HSE06 run on CdAl4As4Se (R3m), (01-120) surface, ending in Se over CdAl4As4, from the bulk band edges finished: electron affinity = 3.7 eV